Simulation summary

1. BN, recoiling N atom, hexagonal BN structure, bonded to 3 B, 192-atom cell at 0 K, at r2SCAN+rVV10's lattice, kicked about 3° off [-1010], 3° from pointing at a bonded neighbour, on a line that passes 0.1 Å from the B atom 1.4 Å ahead, one trajectory after a recoil of 88.7 eV: r2SCAN molecular dynamics kinetic energy of the primary knock-on atom at 291.76 fs 0.26 eV
2. Si$_2$N$_2$O, recoiling N atom, sinoite structure, axes c < b < a, bonded to 3 Si, 200-atom cell at 0 K, kicked about 3° off [010], 26° from pointing at a bonded neighbour, on a line that passes 0.6 Å from the N atom 2.8 Å ahead, one trajectory after a recoil of 27.1 eV: r2SCAN molecular dynamics kinetic energy of the primary knock-on atom at 26.37 fs 4.01 eV, kinetic energy of the primary knock-on atom at 39.17 fs 0.91 eV, kinetic energy of the primary knock-on atom at 59.35 fs 0.71 eV, kinetic energy of the primary knock-on atom at 87.25 fs 0.33 eV, kinetic energy of the primary knock-on atom at 131.74 fs 0.20 eV, kinetic energy of the primary knock-on atom at 195.11 fs 0.60 eV
3. GaSb (F-43m), recoiling Sb atom, bonded to 4 Ga, 144-atom cell at 0 K, kicked along [-0.08 -1 -0.75], 33° from pointing at a bonded neighbour, on a line that passes 0.7 Å from the Sb atom 4.3 Å ahead, one trajectory after a recoil of 17.2 eV: r2SCAN molecular dynamics kinetic energy of the primary knock-on atom at 75.79 fs 2.78 eV, kinetic energy of the primary knock-on atom at 113.71 fs 0.55 eV, kinetic energy of the primary knock-on atom at 173.84 fs 0.02 eV, kinetic energy of the primary knock-on atom at 256.34 fs 0.08 eV, kinetic energy of the primary knock-on atom at 383.84 fs 0.25 eV, kinetic energy of the primary knock-on atom at 578.84 fs 0.30 eV
4. AlF$_3$, recoiling Al atom, α-AlF3 structure, bonded to 6 F, 176-atom cell at 0 K, kicked along [1 -0.14 -0.86 -0.18], 22° from pointing at a bonded neighbour, on a line that passes 0.5 Å from the F atom 4.1 Å ahead, one trajectory after a recoil of 56.3 eV: r2SCAN molecular dynamics kinetic energy of the primary knock-on atom at 3.37 fs 46.61 eV, kinetic energy of the primary knock-on atom at 5.11 fs 31.17 eV, kinetic energy of the primary knock-on atom at 7.07 fs 22.47 eV, kinetic energy of the primary knock-on atom at 10.78 fs 19.79 eV, kinetic energy of the primary knock-on atom at 16.58 fs 17.01 eV, kinetic energy of the primary knock-on atom at 24.55 fs 13.91 eV